- Hf(N(CH3)2)4 adsorbed on Si-terminated HfSi(210) (axes b < c < a): rev-vdW-DF2 (remark: this method missed its lab check on binding energies) free energy of adsorption with harmonic vibrational contributions at 200 °C and 10 Pa -0.82 eV, free energy of adsorption with harmonic vibrational contributions at 300 °C and 10 Pa -0.42 eV, free energy of adsorption with harmonic vibrational contributions at 400 °C and 10 Pa -0.02 eV
- surface-bound CH2CHNH2 on aluminum-terminated NiAl(100): optB88-vdW//rev-vdW-DF2 (remark: the same calculation in rev-vdW-DF2 missed its lab check on binding energies) free energy of adsorption with harmonic vibrational contributions at 200 °C and 10 Pa -1.23 eV, free energy of adsorption with harmonic vibrational contributions at 300 °C and 10 Pa -0.94 eV, free energy of adsorption with harmonic vibrational contributions at 400 °C and 10 Pa -0.65 eV
- Al(Me-amd)(C2H5)2 adsorbate on Al-terminated RuAl(100), Me-amd: N,N'-dimethylacetamidinate: r2SCAN+rVV10//rev-vdW-DF2 (remark: the same calculation in rev-vdW-DF2 missed its lab check on binding energies) free energy of adsorption with harmonic vibrational contributions at 300 °C and 10 Pa 0.02 eV, free energy of adsorption with harmonic vibrational contributions at 400 °C and 10 Pa 0.37 eV
- Al(acac)(CH3)2 adsorbed on Al/Cu-terminated η2-CuAl(001) (axes b < c < a), acac: acetylacetonate: r2SCAN+rVV10//rev-vdW-DF2 (remark: the same calculation in rev-vdW-DF2 missed its lab check on binding energies) free energy of adsorption with harmonic vibrational contributions at 200 °C and 10 Pa -0.80 eV, free energy of adsorption with harmonic vibrational contributions at 300 °C and 10 Pa -0.46 eV, free energy of adsorption with harmonic vibrational contributions at 400 °C and 10 Pa -0.13 eV
- EtCpH adsorbed on Al-terminated Ni2Al3(10-11), EtCpH: 1-ethylcyclopentadiene: RPBE//rev-vdW-DF2 (remark: the same calculation in rev-vdW-DF2 missed its lab check on binding energies) free energy of adsorption with harmonic vibrational contributions at 200 °C and 10 Pa 0.69 eV, free energy of adsorption with harmonic vibrational contributions at 300 °C and 10 Pa 0.99 eV, free energy of adsorption with harmonic vibrational contributions at 400 °C and 10 Pa 1.29 eV
- Ti(N(CH3)2)4 adsorbate on Si/Ti-terminated Ti5Si3(0001): rev-vdW-DF2 (remark: this method missed its lab check on binding energies) free energy of adsorption with harmonic vibrational contributions at 200 °C and 10 Pa -1.34 eV, free energy of adsorption with harmonic vibrational contributions at 300 °C and 10 Pa -0.96 eV, free energy of adsorption with harmonic vibrational contributions at 400 °C and 10 Pa -0.58 eV
- Al(CH3CH(CH2)CH3)2Cp adsorbed on Al/Cu-terminated θ-CuAl2(101): r2SCAN+rVV10//rev-vdW-DF2 (remark: the same calculation in rev-vdW-DF2 missed its lab check on binding energies) free energy of adsorption with harmonic vibrational contributions at 200 °C and 10 Pa -0.14 eV, free energy of adsorption with harmonic vibrational contributions at 300 °C and 10 Pa 0.16 eV, free energy of adsorption with harmonic vibrational contributions at 400 °C and 10 Pa 0.46 eV
- SiF3N(CH3)2 adsorbate on a Si/Ti-terminated (131) slab of C54-type TiSi2 (bulk axes a < b < c): optB88-vdW//rev-vdW-DF2 (remark: the same calculation in rev-vdW-DF2 missed its lab check on binding energies) free energy of adsorption with harmonic vibrational contributions at 200 °C and 10 Pa 0.18 eV